Computed values

interstitial carbon near the 4H-SiC(1-100)/SiO2 interface, 1.0 Å into the amorphous SiO2 from interface 1, bonded to 1 C + 1 O at charge +2, bonded to 1 O at charge -2, Fermi level at the VBM of 4H-SiC, against graphite
functional: HISS
remark: one site in one model; includes a wider rearrangement of the stack; its rebonding leaves an atom further out short of a bond; not checked against measurements
formation energy (q = +1): -0.65 eV
formation energy (q = 0): 1.29 eV
formation energy (q = -1): 4.34 eV
formation energy (q = -2): 8.27 eV

CH2CH2OH/Ir(111) precovered with hfac at a density of 1.9 nm⁻², 1.61 nm² cell, hfac: hexafluoroacetylacetonate
functional: RPBE//rev-vdW-DF2
remark: the same calculation in rev-vdW-DF2 missed its lab check on clean surfaces
E_f [CH4(g)/H2O(g)/H2(g) reference]: 3.29 eV